AlMo3 [No. 223], Zr impurity, chemical-potential range limited by precipitation of the pure elements or by vacancies forming spontaneously, without other compounds as competing phases by PBEsol on r2SCAN geometries (remark: the same calculation in r2SCAN missed its lab check; this route is in doubt) -> equilibrium activation energy of diffusion by Mo vacancies, from its most stable site (Mo-rich) 6.65 eV, equilibrium activation energy of diffusion by Mo vacancies, from its most stable site (Al-rich) 6.33 eV
dimolybdenum carbide [No. 60], Pt impurity, chemical-potential range limited by precipitation of the pure elements or by vacancies forming spontaneously, without other compounds as competing phases by r²SCAN (remark: this method missed its lab check) -> equilibrium activation energy of diffusion by Mo vacancies, from its most stable site (Mo-rich) 4.79 eV, equilibrium activation energy of diffusion by Mo vacancies, from its most stable site (C-rich) 4.54 eV